Computed values

AlN, V_{N} defect, charge 0, spin 1/2, about Cs symmetry, nucleus: Al with 4 N at 1.88 to 1.90 Å, 5.89 Å from the atom with the most spin, mean of 2 alike by DD-PBE0 on HSE06 geometries (remark: the isotropic part lacks core polarization) -> isotropic ²⁷Al HFCC 9.90 MHz, ²⁷Al anisotropic hyperfine constant b (A∥ = a + 2b) 1.02 MHz
θ-Al2O3, N_{O} defect, charge +2, spin 1/2, on the O site with 3 Al at a mean 1.83 Å, about C1 symmetry, nucleus: Al with 4 O at 1.72 to 1.85 Å, 2.7 Å from the atom with the most spin by DD-PBE0 on HSE06 geometries (remark: the isotropic part lacks core polarization) -> isotropic ²⁷Al HFCC -4.22 MHz, ²⁷Al anisotropic hyperfine constant b (A∥ = a + 2b) 0.97 MHz